Computed values

We ran DFT-PBEsol on the band of the O-H stretch of hydrogen-bonded OH bonded to two Zn (one mode per cell) at the reacting site before the step O-H* + O-AlCl2* → (O)2AlCl* + HCl (earlier: AlCl3 monomer binds at O-H and loses Cl as HCl) on a-InGaZnO4 terminated by OH at an areal density of 6.9 nm⁻² (1.2 nm² cell) (remark: one small patch, and a learned potential made the glass; other bonds also changed, which the equation doesn't show) and found that its mean internuclear distance r of the bonds taking part in the stretch is 0.988 Å. We ran r2SCAN+rVV10 on the band of the O-H stretch of OH bonded to Hf (2 modes per cell) at the reacting site before the step O-Hf(NEtMe)(OH)2* + H2O → O-Hf(OH)3* + HNEtMe (earlier: Hf(NEtMe)4 binds at O-H and loses NEtMe as HNEtMe, then H2O replaces the grafted group's NEtMe with OH, releasing HNEtMe (twice)) on α-cristobalite SiO2(101) slab bearing 4.9 single silanols (≡Si-OH) per square nanometer of surface (1.6 nm² cell) and found that its mean internuclear distance r of the bonds taking part in the stretch is 0.960 Å and its Cartesian spring constant between the bonded atoms along the internuclear axis is 50.6 eV/Å². When the band of the Si-O stretch of O bonded to Mo and Si (mixed with the Mo-O stretch of O bonded to Mo and Si; motion of the slab's own bonds; one mode per cell) at the reacting site after the step O-H* + MoO2Cl2 → O-MoO2Cl* + HCl on OH/Si(111) at 1 ML coverage (one OH atop each surface Si) (1.2 nm² cell) is calculated with rev-vdW-DF2 (remark: an idealized termination; the product may have lower forms), the mean internuclear distance r of the bonds taking part in the stretch is 1.716 Å. We ran rev-vdW-DF2 on the band of the Si-N stretch of NH2 bonded to Si (3 modes per cell) at the reacting site before the step N-H* + Mo(NtBu)2(NMe2)2 → N-Mo(NtBu)2(NMe2)* + HNMe2 on β-Si3N4(0001) with 6.0 NH2 and 6.0 NH per nm² (1.5 nm² cell) and found that its mean internuclear distance r of the bonds taking part in the stretch is 1.741 Å.